CsTlMg2Cl6 (P-6m2, hexagonal) by GGA-PBEsol (remark: doubtful: the cell and its end members may not have kept one structure) -> energy of mixing ΔE_mix (reference states: CsMgCl3 and TlMgCl3, both in space group P63/mmc) 4.930 meV atom⁻¹